First-principles data

Q: What does DD-PBE0 give for an O vacancy holding one H in amorphous In-Ga-Zn oxide (In:Ga:Zn = 1:1:4) (remark: a learned potential made the glass; not checked against measurements)?
A: The standard deviation over sites of the reaction energy per H of filling the vacancy from H2 gas (charge 0 when empty and +1 when filled, Fermi level at the conduction band minimum) is 0.22 eV and the standard deviation over sites of the reaction energy per H of filling the vacancy from H2 gas (charge +2 when empty and +1 when filled, Fermi level at the conduction band minimum) is 0.25 eV.

Task: estimate the HISS result for a doubly H-occupied O vacancy in amorphous indium gallium zinc oxide (In:Ga:Zn = 5:1:6) (remark: a learned potential made the glass; not checked against measurements).
Answer: standard deviation over sites of the reaction energy per H of filling the vacancy from H2 gas (charge 0 when empty and 0 when filled, Fermi level at the conduction band minimum) 0.24 eV and standard deviation over sites of the reaction energy per H of filling the vacancy from H2 gas (charge +2 when empty and 0 when filled, Fermi level at the conduction band minimum) 0.23 eV

Task: estimate the HSE06 (relaxed in HSE06) result for a doubly H-occupied O vacancy in a-InGaZnO4 (quench rate 270×10¹² K/s) (remark: a learned potential made the glass; not checked against measurements).
Answer: standard deviation over sites of the reaction energy per H of filling the vacancy from H2 gas (charge 0 when empty and 0 when filled, Fermi level at the conduction band minimum) 0.24 eV and standard deviation over sites of the reaction energy per H of filling the vacancy from H2 gas (charge +2 when empty and 0 when filled, Fermi level at the conduction band minimum) 0.42 eV

Task: estimate the r2SCAN result for an H-occupied O vacancy in amorphous In-Ga oxide with In:Ga = 1:2 (remark: a learned potential made the glass; not checked against measurements).
Answer: standard deviation over sites of the reaction energy per H of filling the vacancy from H2 gas (charge 0 when empty and +1 when filled, Fermi level at the conduction band minimum) 0.35 eV and standard deviation over sites of the reaction energy per H of filling the vacancy from H2 gas (charge +2 when empty and +1 when filled, Fermi level at the conduction band minimum) 0.62 eV